Calculated properties

| crystal | symmetry | system | theory | remark | result | experiment |
|---|---|---|---|---|---|---|
| CrMnO4 | Cmmm | - | DFT (PBE) | - | density of states within about 0.2 eV of the Fermi level 0.305 states/eV per atom; spin polarisation near the Fermi level -77.54 %; largest spin moment on one atom 2.487 μB | - |
| rhombohedral ordered Ga0.5Al0.5 | R-3m, rhombohedral | - | DFT-LDA | - | density of states within about 0.2 eV of the Fermi level 0.392 states/eV per atom; mean Fermi velocity 14.25 10⁵ m/s | - |
| Gd2CuO4 | I4/mmm | - | r2SCAN meta-GGA | doubtful | density of states within about 0.2 eV of the Fermi level 0.101 states/eV per atom; spin polarisation near the Fermi level -11.22 % | - |
| PtTl4 | Im-3m | at 1 GPa | DFT-LDA | - | density of states within about 0.2 eV of the Fermi level 0.540 states/eV per atom | - |
| ZnCu2 | I4/mmm | +2% biaxial strain in the (001) plane | DFT (PBE) | - | density of states within about 0.2 eV of the Fermi level 0.301 states/eV per atom; mean Fermi velocity 11.49 10⁵ m/s; mean in-plane stress, positive in tension 0.278 GPa | - |
| trigonal PbSi2CGe2 | P3m1, trigonal | -1.6% (0001) biaxial strain | r²SCAN+rVV10 | - | density of states within about 0.2 eV of the Fermi level 0.235 states/eV per atom; mean in-plane stress, positive in tension -3.395 GPa | - |
| tungsten | - | - | WC | - | density of states within about 0.2 eV of the Fermi level 0.454 states/eV per atom; mean Fermi velocity 8.202 10⁵ m/s | - |
| Cr4C3N | Pm-3m | on the lattice of Nb4C3N | DFT (PBEsol) | - | density of states within about 0.2 eV of the Fermi level 0.535 states/eV per atom; spin polarisation near the Fermi level 57.09 %; largest spin moment on one atom 2.401 μB | - |
| orthorhombic PbSiGe2 | Pmm2, orthorhombic | [100] axis strained uniaxially by +1.6% | PBE+SOC | - | density of states within about 0.2 eV of the Fermi level 0.081 states/eV per atom | - |
| rhombohedral InNbS4 | R-3m, rhombohedral | 5 GPa | LAK | doubtful | density of states within about 0.2 eV of the Fermi level 0.438 states/eV per atom | - |
| tetragonal Sr2TiRuO6 | I4/m, tetragonal | - | DFT (PBE) | - | density of states within about 0.2 eV of the Fermi level 0.253 states/eV per atom; spin polarisation near the Fermi level -66.32 %; largest spin moment on one atom 1.285 μB | - |
| hexagonal close-packed nickel | - | - | DFT (PBEsol) | - | density of states within about 0.2 eV of the Fermi level 1.980 states/eV per atom; spin polarisation near the Fermi level -83.04 %; shear modulus (Hill average) 86.54 GPa; Young's modulus (Hill average) 230.2 GPa; largest spin moment on one atom 0.631 μB; energy relative to the fcc structure 27.71 meV/atom | Ni (Fm-3m): Young's modulus 210 GPa (approximate); Ni (fcc, Fm-3m): shear modulus 79 GPa (commercial purity), ordered moment 0.6 μB (for Ni, 0 K, neutron diffraction) |